{"compound": "LaIn6", "space_group": "P4/nbm, #125", "method": "DFT-PBEsol", "formation energy [eV/atom]": -0.27}
{"compound": "rhombohedral ZIS", "method": "rVV10", "remark": "doubtful: it includes the strain energy of another functional's geometry", "formation energy [eV/atom]": -0.69}
{"compound": "Sn3GeO8", "space_group": "Immm, #71", "system": "F on the O site (F_O) (site 1 of 3), 1 out of 16", "method": "DFT-PBEsol", "substitution energy [eV]": 0.08}
{"compound": "SrSnP", "space_group": "P4/nmm", "system": "(100) surface, 6.5 Å film", "method": "PW91", "work function [eV]": 3.03}
{"compound": "Ba2HfO4", "space_group": "I4/mmm, #139", "system": "neutral vacant O site (Va_O) (next to 1 Hf), supercell size: 35 atoms, reference: pure elements", "method": "DFT-PBEsol", "formation energy [eV]": 6.36}
{"compound": "Ge5STe4", "space_group": "Cm, #8", "method": "DFT-PBEsol", "hole mass (harmonic mean over directions) [m_e]": 0.050}
{"compound": "Sc3In2N5 (0 1 0)", "space_group": "Immm, #71", "system": "4.6 Å thick layer", "method": "DFT-PBE", "ionization energy [eV]": 3.97}
{"compound": "Co2Ni", "space_group": "P-3m1", "system": "(0001) surface, 18.0 Å film", "method": "DFT (LDA)", "work function [eV]": 5.52}
{"compound": "3R-MoSe2", "space_group": "R3m", "system": "sheet, 1 layer", "method": "DFT (LDA)", "ionization energy [eV]": 5.61}
{"compound": "NiSnBr6", "space_group": "R3", "method": "PW91", "net magnetic moment [μB/atom]": 0.25}
{"compound": "C", "system": "F substituting for C in a sheet, 1 in 32", "method": "DFT-PBE", "lattice constant a [Å]": 2.430, "height between the outermost atoms [Å]": 2.026, "change in area per atom [%]": -2.134}
{"compound": "YGaAlN3", "space_group": "Cc", "method": "DFT-PBE", "bulk modulus [GPa]": 155}
{"compound": "NbS2", "system": "sheet", "method": "DFT-PBE", "remark": "doubtful", "density of states within about 0.4 eV of the Fermi level [states/eV per atom]": 0.673}
{"compound": "GeSiO4", "space_group": "P21/c", "method": "PBE+D3", "calculated widest gap near the Fermi level [eV]": 2.470, "calculated gap between filled and empty levels [eV]": 2.470}
{"compound": "W2Mo3", "space_group": "C2/m", "method": "DFT-PBE", "formation energy [eV/atom]": 0.00}
{"compound": "cubic perovskite CsCaCl3", "space_group": "Pm-3m", "method": "PET-OMat-S+D3(BJ) (machine-learned potential)", "volume [Å³/atom]": 31.4}
{"compound": "WMoTe4", "space_group": "P-6m2", "system": "Bi substituting for Mo, under -1.5% of biaxial strain in the (0001) plane, 1 in 4", "method": "rev-vdW-DF2", "lattice constant a [Å]": 3.496, "lattice constant c [Å]": 14.77, "mean distance from the doped site to its 6 nearest neighbours [Å]": 3.048, "change in volume per atom [%]": 4.285}
{"compound": "WMo (0 0 1)", "space_group": "Pmmm, #47", "system": "15.6 Å thick layer", "method": "PW91", "density of states within about 0.2 eV of the Fermi level [states/eV per atom]": 0.658}
{"compound": "InGaSSe", "space_group": "R3m, #160", "system": "2D slab, layer number N = 1", "method": "PBE+D3(BJ)", "remark": "doubtful", "electron affinity [eV]": 4.00}
{"compound": "Rb2Hf2O5", "space_group": "P4/mmm, #123", "system": "neutral vacant Rb site (Va_Rb) (8-fold site), simulation box of 36 atoms", "method": "DFT-PBEsol", "remark": "doubtful: the moment doesn't fit the electron count, so bands are partly filled on this k-mesh", "net spin moment of the cell [μB]": 0.557, "largest spin moment on one atom [μB]": 0.034}
{"compound": "Ga5Al3N3Sb5", "space_group": "P3m1, #156", "method": "SevenNet-0 (machine-learned potential)", "remark": "doubtful: it relaxed to a cell whose proportions differ from the given one's by over 8%", "highest zone-centre vibration of the computed cell [cm⁻¹]": 613.6}
{"compound": "HfTiSe4", "system": "2D slab", "method": "DFT-PBE", "lattice constant a [Å]": 3.661, "lattice constant b [Å]": 6.339, "height between the outermost atoms [Å]": 3.167}
{"compound": "HfNbW4Zr2Si8", "space_group": "Pm", "method": "r2SCAN+SOC", "density of states within about 0.4 eV of the Fermi level [states/eV per atom]": 0.461}
{"compound": "MgZn3O4 (11-20)", "space_group": "P3m1, #156", "system": "8.1 Å thick layer", "method": "DFT-PBEsol", "surface energy [J/m2]": 1.15}